Calculated properties

| Crystal | Symmetry | Method | Remark | Result |
|---|---|---|---|---|
| PtMnGeO$_{6}$ | P$\bar{3}$1c, No. 163 | r2SCAN+U | - | calculated E$_{g}$^dir 0.10 eV; calculated SOC-corrected band gap 0.08 eV |
| PtFr$_{2}$Po$_{2}$ | Immm, No. 71 | HSE06 | - | calculated E$_{g}$^dir 1.70 eV; calculated SOC-corrected band gap 0.65 eV; calculated smallest same-k valence-to-conduction gap with SOC 1.08 eV |
| Rb$_3$KAu$_2$H$_6$ | P$\bar{3}$m1 | HSE06 | - | calculated E$_{g}$^dir 2.85 eV; calculated SOC-corrected band gap 2.79 eV; calculated smallest same-k valence-to-conduction gap with SOC 2.79 eV |
| Sn$_{2}$GeTe$_{3}$ | Pm, No. 6 | HSE06 | - | calculated E$_{g}$^dir 0.28 eV; calculated SOC-corrected band gap 0.15 eV; calculated smallest same-k valence-to-conduction gap with SOC 0.15 eV |
| InTl$_{5}$O$_{4}$ | C2/m, No. 12 | HSE06 | - | calculated E$_{g}$^dir 1.29 eV; calculated SOC-corrected band gap 0.61 eV; calculated smallest same-k valence-to-conduction gap with SOC 1.18 eV |
| OsIn$_{3}$K$_{3}$O$_{8}$ | R$\bar{3}$m, No. 166 | HSE06 | - | calculated E$_{g}$^dir 1.80 eV |
| LaNI | C2/m, No. 12 | HSE06 | - | calculated E$_{g}$^dir 1.41 eV; calculated SOC-corrected band gap 1.28 eV; calculated smallest same-k valence-to-conduction gap with SOC 1.41 eV |
| PuTmBaO$_{6}$ | P$\bar{3}$1c, No. 163 | HSE06 | 4f levels left out | calculated E$_{g}$^dir 3.24 eV |
| SbO$_{2}$F | Pnna, No. 52 | HSE06 | - | calculated E$_{g}$^dir 3.69 eV; calculated SOC-corrected band gap 3.53 eV; calculated smallest same-k valence-to-conduction gap with SOC 3.70 eV |
| C$_{8}$H$_{8}$Cu$_{3}$Na$_{2}$O$_{16}$ | P$\bar{1}$, No. 2 | HSE06 | - | calculated E$_{g}$^dir 3.49 eV |
| C$_{10}$H$_{16}$N$_{2}$O$_{9}$S$_{3}$ | P$\bar{1}$, No. 2 | r2SCAN+rVV10 | - | calculated E$_{g}$^dir 4.08 eV |
| SnCdSbAs | I2$_{1}$2$_{1}$2$_{1}$, No. 24 | HSE06 | - | calculated E$_{g}$^dir 0.11 eV; calculated SOC-corrected band gap 0.00 eV |
| Na$_{3}$H$_{2}$I | Immm, No. 71 | HSE06 | - | calculated E$_{g}$^dir 4.98 eV; calculated SOC-corrected band gap 4.60 eV; calculated smallest same-k valence-to-conduction gap with SOC 4.97 eV |
| WNi$_{2}$ZnO$_{6}$ | R3, No. 146 | r2SCAN+U | - | calculated E$_{g}$^dir 2.94 eV; calculated SOC-corrected band gap 2.79 eV |
| La2CrO2Se2 | P-1 | HSE06 | - | calculated E$_{g}$^dir 2.14 eV |
| UBi$_{2}$Cs$_{2}$S$_{6}$ | C2/m, No. 12 | HSE06 | - | calculated E$_{g}$^dir 2.70 eV |